{"formula": "monoclinic Rb3GeSe3(010) surface", "sg": "C2/c", "xc": "the study of adsorption in HSE06 (starting from r²SCAN+rVV10's structures)", "HSE06 adsorption energy of CO [eV]": -0.14}
{"formula": "orthorhombic Ni3Si4(011) surface", "sg": "Pnma", "case": "no spin", "xc": "r2SCAN", "surface energy γ [J/m²]": 1.2}
{"formula": "monoclinic In5P3Te3", "sg": "Cm", "xc": "HSE06", "calculated minimum direct band gap [eV]": 0.35, "calculated energy gap including spin-orbit interaction [eV]": 0.33}
{"formula": "orthorhombic AuCa(101) surface", "sg": "Cmcm", "xc": "r2SCAN", "vacuum work function [eV]": 3.0}
{"formula": "monoclinic Ti2NpO6", "sg": "C2/m", "xc": "r²SCAN+U", "bulk modulus B0 [GPa]": 164}
{"formula": "orthorhombic ZnLa3O", "sg": "Imma", "xc": "r²SCAN+rVV10", "crystal density [g/cm^3]": 6.66, "energy relative to the most stable decomposition products [meV atom⁻¹]": 14, "cohesion energy [eV atom⁻¹]": 4.82, "DOS at the Fermi level [per eV per atom]": 0.62}
{"formula": "NaLa3GeMo3O16", "sg": "P-4", "xc": "HSE06", "magnetic moment per atom [μ_B/atom]": 0.0}
{"formula": "triclinic RuCa16Si7O32", "sg": "P1", "xc": "r2SCAN", "mean atomic volume [Å³/atom]": 12}
{"formula": "Ba2ZnOsO6", "sg": "Fm-3m", "xc": "r2SCAN", "site magnetic moment (max.) [μB]": 0.89, "saturation magnetic polarisation Js [T]": 0.18, "magnitude of the spin polarisation P at the Fermi energy [%]": 100, "lowest energy among non-FM spin configurations, referenced to FM [meV per magnetic atom]": 23}
{"formula": "tetragonal TlRhLu2", "sg": "P4/mmm", "xc": "r²SCAN+rVV10", "magnetic moment per atom [μ_B/atom]": 0.0}
{"formula": "tetradymite-type Sb2Te2Se", "xc": "r²SCAN+rVV10", "magnetic moment per atom [μ_B/atom]": 0.0}
{"formula": "D019 yttrium trialuminide", "sg": "P6_3/mmc", "xc": "r2SCAN", "bulk modulus B0 [GPa]": 74}
{"formula": "orthorhombic Ga3CoMg2", "sg": "Cmcm", "xc": "r2SCAN", "crystal density [g/cm^3]": 5.63, "energy relative to the most stable decomposition products [meV atom⁻¹]": 27, "cohesion energy [eV atom⁻¹]": 2.95, "DOS at the Fermi level [per eV per atom]": 0.38}
{"formula": "orthorhombic Zn5Pr6", "sg": "Immm", "xc": "r2SCAN", "mean atomic volume [Å³/atom]": 27}
{"formula": "HgIn2GeN4", "sg": "I-42m", "case": "(102) surface", "xc": "r2SCAN", "IP [eV]": 5.4}
{"formula": "monoclinic ZnMg2Te3(010) surface", "sg": "Cc", "xc": "band alignment in G0W0 (on r²SCAN's bands)", "G0W0 ionization potential of the most stable surface [eV]": 6.90, "G0W0 electron affinity [eV]": 3.37}
{"formula": "orthorhombic IrScO3", "sg": "Pnma", "xc": "HSE06", "calculated band-gap energy [eV]": 3.2}
{"formula": "orthorhombic ZnTa3N", "sg": "Cmcm", "xc": "r2SCAN", "mean atomic volume [Å³/atom]": 14}
{"formula": "Hf4C3N", "sg": "R-3m", "xc": "r2SCAN", "magnetic moment per atom [μ_B/atom]": 0.0}
{"formula": "UNi4Pt", "sg": "F-43m", "case": "(100) surface", "xc": "r2SCAN", "vacuum work function [eV]": 4.7}
{"formula": "orthorhombic ZnDyKSe3(011) surface", "sg": "Cmcm", "xc": "r²SCAN+rVV10", "surface energy γ [J/m²]": 0.5}
{"formula": "monoclinic Sc5Te8", "sg": "C2/m", "xc": "r²SCAN+rVV10", "shear modulus [GPa]": 20, "elastic modulus [GPa]": 50}
{"formula": "tetragonal PbSe2 (lead diselenide)", "sg": "I4/mcm", "case": "(213) surface plane", "xc": "r²SCAN+rVV10", "surface energy γ [J/m²]": 0.5}
{"formula": "tetragonal SrLi2SiS4", "sg": "I-42m", "xc": "HSE06", "mean atomic volume [Å³/atom]": 20}
{"formula": "rhombohedral La(HCO2)3 (lanthanum formate)", "sg": "R3m", "case": "(11-20) surface plane", "xc": "r2SCAN", "surface energy γ [J/m²]": 0.3}
{"formula": "chalcopyrite copper aluminum disulfide", "xc": "r²SCANh", "calculated minimum direct band gap [eV]": 3.01, "crystal density [g/cm^3]": 3.49, "energy relative to the most stable decomposition products [meV atom⁻¹]": -92, "measured": "band gap = 3.5 eV (chalcopyrite), density = 3.47 g/cm³ (chalcopyrite)"}
{"formula": "BiP5", "sg": "Cmc21", "xc": "r²SCAN+rVV10", "shear modulus [GPa]": 18, "elastic modulus [GPa]": 45}
{"formula": "tetragonal K2C2 (potassium carbide)", "sg": "I4_1/acd", "xc": "r²SCAN+rVV10", "magnetic moment per atom [μ_B/atom]": 0.0}
{"formula": "orthorhombic BiSbSe3", "sg": "Pnma", "xc": "HSE06 with spin-orbit coupling", "offset of the lowest direct bandgap above the fundamental bandgap (HSE06 hybrid functional with spin–orbit interaction) [eV]": 0.06, "HSE06 band gap reduction due to spin-orbit coupling [eV]": 0.38}
{"formula": "tetragonal Co5Fe4", "sg": "I4/mmm", "xc": "r2SCAN", "mean specific surface energy of the Wulff polyhedron [J/m²]": 2.763, "flatness of the Wulff polyhedron": 1.03, "elongation of the equilibrium crystal shape": 1, "nanoparticle formation energy (size 5 nm) [eV atom⁻¹]": 0.050}
{"formula": "tetragonal InHfRh2(110) surface", "sg": "I4/mmm", "xc": "r2SCAN", "vacuum work function [eV]": 4.0}
{"formula": "trigonal V4Ti2O9", "sg": "P-3c1", "xc": "r²SCAN+rVV10", "crystal density [g/cm^3]": 4.88, "energy relative to the most stable decomposition products [meV atom⁻¹]": -13, "cohesion energy [eV atom⁻¹]": 6.63}